DFT results

1. GaAuTe3 (P-1): BLYP (remark: doubtful: it includes the strain energy of another functional's geometry) ΔEf 0.02 eV/atom
2. HfMg2GeO6 (R3): SCAN ΔEf -2.95 eV/atom
3. AuAgIn (I4mm), (100) surface, 10.7 Å film: HSE work function 4.35 eV
4. Mg2Rh6C (Fm-3m), (111) surface, 18.1 Å film: GGA-PBEsol surface formation energy 2.12 J/m^2